DFT results

Crystal, Theory, Remark, Result
bond scission of adsorbed Al(CH3)3F that gives Al(CH3)3* and F* on molybdenum (321), harmonic transition-state theory on r2SCAN+rVV10//rev-vdW-DF2, "the same calculation in rev-vdW-DF2 missed its lab check on barriers; only an estimate, as no saddle converged", "log10 k_b (s⁻¹ per site, unit coverages) at 300 °C 1.5"
reaction of adsorbed AlH(CH3)2Cl with adsorbed Ti(CH3)Cl2 to give adsorbed Ti(CH3)2Cl2 and adsorbed AlH(CH3)Cl on Al-terminated γ-TiAl(110), harmonic transition-state theory on r2SCAN+rVV10//rev-vdW-DF2, "the same calculation in rev-vdW-DF2 missed its lab check on barriers; close to its periodic image, so may depend on the cell's size; a lower path, on which other bonds change too, may exist; the barrier may be far too high, as the path may not begin at the reactant's lowest pose; only an estimate, as no saddle converged; the slab's lower magnetic state isn't used", "log10 k_b (s⁻¹ per site, unit coverages) at 300 °C 2.6"
the reaction SiH3F* → SiH2F* + H* on Ru(0001), harmonic transition-state theory on optB88-vdW//rev-vdW-DF2, "the same calculation in rev-vdW-DF2 missed its lab check on barriers; it probably has a faster way to split; no saddle, as the path falls straight to the products; a reactant or product has no intact minimum; further bonds break past the saddle", "log10 k_b (s⁻¹ per site, unit coverages) at 300 °C 12.6"
reaction NbCp(CO)4* → Nb(CO)4* + (Cp)* on Si-terminated NbSi2(10-12), harmonic transition-state theory on rev-vdW-DF2, "this method missed its lab check on barriers; the surface itself rearranges; the barrier may be far too high, as the path may not begin at the reactant's lowest pose", "log10 k_b (s⁻¹ per site, unit coverages) at 300 °C -2.9"
surface reaction WO2Cl2(ads) + Si(ads) → WO2Cl(ads) + SiCl(ads) on W(110), harmonic transition-state theory on RPBE//rev-vdW-DF2, -, "log10 k_b (s⁻¹ per site, unit coverages) at 300 °C 6.0"
decomposition of adsorbed SiI2N(CH3)2 to adsorbed SiIN(CH3)2 and adsorbed I on the silicon-terminated (10-11) face of hexagonal MoSi2, harmonic transition-state theory on rev-vdW-DF2, this method missed its lab check on barriers; the surface itself rearranges, "log10 k_b (s⁻¹ per site, unit coverages) at 300 °C 4.3"
iodine transfer from adsorbed SiI2N(C(CH3)(NCH3))(CH3) to the Co/Si-terminated CoSi(100) surface leaving adsorbed SiIN(C(CH3)(NCH3))(CH3), harmonic transition-state theory on RPBE//rev-vdW-DF2, "an adsorbate has partly split; close to its periodic image, so may depend on the cell's size; the saddle has no imaginary mode on a rigid slab", "log10 k_b (s⁻¹ per site, unit coverages) at 300 °C 5.0"
SiHF3(a) → SiF3(a) + H(a) on the (110) face of CsCl-prototype RuSi terminated by both Ru and Si, harmonic transition-state theory on RPBE//rev-vdW-DF2, "the path may rise further; it probably has a faster way to split; only an estimate, as no saddle converged", "log10 k_b (s⁻¹ per site, unit coverages) at 300 °C 7.2; log10 γ at 300 °C, γ = reaction probability per gas-surface collision -3.8"